hexagonal SiC (4H, P6₃mc) with 3.0×10²¹ O atoms/cm³ occupying 6.25% of the Si positions, periodic array of neutral dopants, site beside 4 C (quasi-cubic), at the undoped r2SCAN lattice, site symmetry m, no spin-orbit coupling by LAK on r2SCAN geometries (remark: not checked against measurements; the structure may be peculiar to so small a cell; another form is close in energy, and other methods may prefer it; the valence band edge is ill-defined) -> theoretical mean energy of the in-gap dopant band (VBM = 0) 0.22 eV, theoretical lower edge of the impurity band (IB) in the bandgap relative to EV -0.03 eV, theoretical upper limit of the impurity-induced band of gap states above the valence band maximum (VBM) 0.54 eV, electron occupancy of the impurity band in the bandgap 100 %, O-projected weight of the in-gap impurity band 35 %, proportion of the impurity-induced gap states on the oxygen atom's nearest neighbours 25 %
MgZnO₂ (Pmc2₁) with 3.12% Sb on the Mg site, 6.6×10²⁰ Sb atoms/cm³, ordered alloy, periodic array of neutral dopants, at the undoped r2SCAN lattice, no spin-orbit coupling by TASK on r2SCAN geometries (remark: not checked against measurements) -> theoretical mean energy of the in-gap dopant band (VBM = 0) 0.79 eV, theoretical lower edge of the impurity band (IB) in the bandgap relative to EV 0.75 eV, theoretical upper limit of the impurity-induced band of gap states above the valence band maximum (VBM) 0.81 eV, electron occupancy of the impurity band in the bandgap 100 %, Sb-projected weight of the in-gap impurity band 23 %, proportion of the impurity-induced gap states on the antimony atom's nearest neighbours 58 %
S-doped SiGe (F-43m, 7.3×10²⁰ cm⁻³, 3.12% of Si sites substituted), ordered alloy, periodic array of neutral dopants, at the undoped r2SCAN lattice, site symmetry -43m, no spin-orbit coupling by HSE06 on r2SCAN geometries (remark: not checked against measurements; another form is close in energy, and other methods may prefer it; its carriers are neither clearly free nor bound) -> theoretical mean energy of the in-gap dopant band (VBM = 0) 0.86 eV, theoretical lower edge of the impurity band (IB) in the bandgap relative to EV 0.39 eV, theoretical upper limit of the impurity-induced band of gap states above the valence band maximum (VBM) 0.96 eV, electron occupancy of the impurity band in the bandgap 100 %, S-projected weight of the in-gap impurity band 13 %, proportion of the impurity-induced gap states on the sulfur atom's nearest neighbours 42 %
InGaZnO₄ in the R3m structure with 25% Sb occupancy of the Ga positions (dopant density 3.1×10²¹ cm⁻³), crystal with Ga and Zn in separate layers, periodic array of neutral dopants, at the undoped r2SCAN lattice, site symmetry m, no spin-orbit coupling by TASK on r2SCAN geometries (remark: not checked against measurements) -> theoretical mean energy of the in-gap dopant band (VBM = 0) 0.11 eV, theoretical lower edge of the impurity band (IB) in the bandgap relative to EV 0.02 eV, theoretical upper limit of the impurity-induced band of gap states above the valence band maximum (VBM) 0.18 eV, electron occupancy of the impurity band in the bandgap 100 %, Sb-projected weight of the in-gap impurity band 23 %, proportion of the impurity-induced gap states on the antimony atom's nearest neighbours 44 %
AlN (P63mc) at a doping level of 1.3×10²¹ cm⁻³ (2.78% substitution of Al by Y), periodic array of neutral dopants, at the undoped r2SCAN lattice, no spin-orbit coupling by LAK on r2SCAN geometries (remark: not checked against measurements) -> theoretical mean energy of the in-gap dopant band (VBM = 0) 0.12 eV, theoretical lower edge of the impurity band (IB) in the bandgap relative to EV 0.02 eV, theoretical upper limit of the impurity-induced band of gap states above the valence band maximum (VBM) 0.17 eV, electron occupancy of the impurity band in the bandgap 100 %, Y-projected weight of the in-gap impurity band 22 %, proportion of the impurity-induced gap states on the yttrium atom's nearest neighbours 45 %
ZnO (P63mc) at a doping level of 1.2×10²¹ cm⁻³ (2.78% substitution of Zn by Pb), periodic array of neutral dopants, at the undoped r2SCAN lattice, no spin-orbit coupling by r²SCAN (remark: not checked against measurements) -> theoretical mean energy of the in-gap dopant band (VBM = 0) 0.55 eV, theoretical lower edge of the impurity band (IB) in the bandgap relative to EV 0.23 eV, theoretical upper limit of the impurity-induced band of gap states above the valence band maximum (VBM) 0.61 eV, electron occupancy of the impurity band in the bandgap 100 %, Pb-projected weight of the in-gap impurity band 22 %, proportion of the impurity-induced gap states on the lead atom's nearest neighbours 55 %